Computed values

According to RPBE//rev-vdW-DF2, the surface reaction RuCl4* → RuCl3* + Cl* on CsCl-type RuSi (110), Ru/Si-terminated, carrying 14.4 Si per nm² beforehand (0.97 nm² surface supercell) (remark: the surface itself rearranges; the layer rearranges into a higher form than its reference, and a lower one may exist; an adsorbed state may be short-lived; no saddle was found on the path; further bonds break past the saddle) has an E<sub>max</sub>(proposed path) − E(separately adsorbed products) of 4.58 eV.
According to optB88-vdW//rev-vdW-DF2, the reaction SiH2I2* → SiH2I* + I* on Si-terminated C54-TiSi2(111) precovered with 3.9 (Cp) per nm² (surface cell area 1.82 nm²) (remark: the same calculation in rev-vdW-DF2 missed its lab check on clean surfaces' barriers; the surface itself rearranges; the layer has a lower arrangement that the search missed; the barrier may be far too high, as the top wasn't joined to the reactant; no saddle, as the path falls straight to the products) has an E<sub>max</sub>(proposed path) − E(separately adsorbed products) of 0.94 eV.